## MgSnCSe (space group Aem2)
SCAN results
remark: doubtful: the gap is so narrow that the bands may be crossed or inverted
calculated Eg: 0.03 eV

## InPF6 (space group R-3)
hybrid DFT (HSE06) results
calculated Eg: 5.96 eV